Computed values

Nb2Co3Al (P4/mmm), +3% biaxial strain in the (110) plane by r²SCAN → V/N 13.3 A^3/atom
molybdenum trioxide-II (P21/m, #11) by r²SCAN → median optical transition energy 5.870 eV
monoclinic MgO6WZn2 (P21/c, #14) by r²SCAN → median optical transition energy 6.427 eV
Co4Rh5Zn (P4/mmm), +2% uniaxial strain along [100] by r²SCAN → net magnetization 1.23 μB/atom